When the (001) AgGaOS surface (P21/c, no. 14) (14.6 Å thick layer) is calculated with PBEsol, the surface energy per unit area is 0.48 J/m2.